Experiment gives Fe3Pt (ordered fcc, Pm-3m) an ordered moment of 0.5 μB (for Pt). Calculations on Fe<sub>3</sub>Pt (Fm-3m) with r²SCAN yield a site-projected magnetic moment of Pt of 0.61 Bohr magnetons.
Calculations on Cs<sub>2</sub>KNiBr<sub>6</sub> (P-3m1) with r²SCAN+U+rVV10 yield a site-projected magnetic moment of Ni of 1.45 Bohr magnetons and a site-projected magnetic moment of Br of -0.06 Bohr magnetons.
With r²SCAN+U, we obtain for Ce<sub>2</sub>Cl<sub>5</sub>F<sub>2</sub> (Cmmm) a site-projected magnetic moment of Ce of 0.52 Bohr magnetons.
Calculations on Ca<sub>6</sub>AlSb<sub>2</sub> (P-62m) with r²SCAN+rVV10 yield a site-projected magnetic moment of Al of -0.06 Bohr magnetons.
Calculations on Fe<sub>4</sub>Rh<sub>5</sub>Cu (P4/mmm) with r²SCAN yield a site-projected magnetic moment of Cu of 0.07 Bohr magnetons.
With r²SCAN, we obtain for NbFe4Au (F-43m) a site-projected magnetic moment of Nb of -1.09 Bohr magnetons and a site-projected magnetic moment of Fe of 2.61 Bohr magnetons.
With r²SCAN, we obtain for EuCdP<sub>2</sub>O<sub>7</sub> (P-1) a site-projected magnetic moment of Eu of 6.73 Bohr magnetons.
Calculations on Ni<sub>2</sub>MnIrO<sub>8</sub> (Cmmm) with r²SCAN+U yield a site-projected magnetic moment of Ni of 1.60 Bohr magnetons, a site-projected magnetic moment of Mn of -2.36 Bohr magnetons and a site-projected magnetic moment of Ir of -0.05 Bohr magnetons.
Calculations on K<sub>2</sub>MnAuS<sub>4</sub> (Fddd) with r²SCAN+rVV10 yield a site-projected magnetic moment of Au of -0.07 Bohr magnetons, a site-projected magnetic moment of Mn of 2.26 Bohr magnetons and a site-projected magnetic moment of S of -0.07 Bohr magnetons.
With r²SCAN, we obtain for Ni<sub>2</sub>RhCu (Cm) a site-projected magnetic moment of Rh of 0.65 Bohr magnetons and a site-projected magnetic moment of Cu of 0.05 Bohr magnetons.
With r²SCAN, we obtain for Ag<sub>2</sub>PO<sub>4</sub> (Fddd) a site-projected magnetic moment of Ag of 0.25 Bohr magnetons and a site-projected magnetic moment of O of 0.10 Bohr magnetons.
With r²SCAN, we obtain for ScCo<sub>4</sub>Sb<sub>2</sub> (P4<sub>2</sub>/mnm) a site-projected magnetic moment of Co of 1.65 Bohr magnetons.
With r²SCAN, we obtain for CuCr4TiSe8 (F-43m) a site-projected magnetic moment of Cu of -0.11 Bohr magnetons, a site-projected magnetic moment of Cr of 3.00 Bohr magnetons and a site-projected magnetic moment of Ti of 0.89 Bohr magnetons.
Calculations on In<sub>2</sub>NpBr<sub>6</sub> (P2<sub>1</sub>/c) with r²SCAN+U yield a site-projected magnetic moment of Np of 3.00 Bohr magnetons.
With r²SCAN, we obtain for VFeGaC (P-3m1) a site-projected magnetic moment of Ga of 0.00 Bohr magnetons.
With r²SCAN, we obtain for Sc<sub>2</sub>ZrSn (P4/mmm) a site-projected magnetic moment of Sc of 0.46 Bohr magnetons, a site-projected magnetic moment of Zr of 0.74 Bohr magnetons and a site-projected magnetic moment of Sn of -0.04 Bohr magnetons.
Calculations on Zr<sub>3</sub>Mn<sub>2</sub>Cu (P4/mmm) with r²SCAN yield a site-projected magnetic moment of Mn of 3.71 Bohr magnetons and a site-projected magnetic moment of Cu of -0.03 Bohr magnetons.
Calculations on Tl2CaFeF6 (I4/mmm) with r²SCAN+U yield a site-projected magnetic moment of Fe of 3.46 Bohr magnetons.
Calculations on Fe<sub>6</sub>CoPt (R-3m) with r²SCAN yield a site-projected magnetic moment of Co of 1.99 Bohr magnetons and a site-projected magnetic moment of Pt of 0.59 Bohr magnetons.
Calculations on Ce<sub>2</sub>ONS (P3m1) with r²SCAN yield a site-projected magnetic moment of N of -0.06 Bohr magnetons.
Calculations on NbMnRuRh (F-43m) with r²SCAN yield a site-projected magnetic moment of Mn of 3.98 Bohr magnetons, a site-projected magnetic moment of Ru of 0.46 Bohr magnetons and a site-projected magnetic moment of Rh of 0.46 Bohr magnetons.
With r²SCAN+U+rVV10, we obtain for ordered Cs<sub>0.5</sub>Rb<sub>0.5</sub>VBr<sub>4</sub> (R-3) a site-projected magnetic moment of V of 1.76 Bohr magnetons.
Calculations on CuMnIrS<sub>4</sub> (Imma) with r²SCAN yield a site-projected magnetic moment of Cu of -0.10 Bohr magnetons, a site-projected magnetic moment of Mn of 3.26 Bohr magnetons and a site-projected magnetic moment of Ir of -0.06 Bohr magnetons.
Calculations on Fr<sub>2</sub>TcF<sub>6</sub> (Fm-3m) with r²SCAN yield a site-projected magnetic moment of Tc of 1.72 Bohr magnetons and a site-projected magnetic moment of F of 0.07 Bohr magnetons.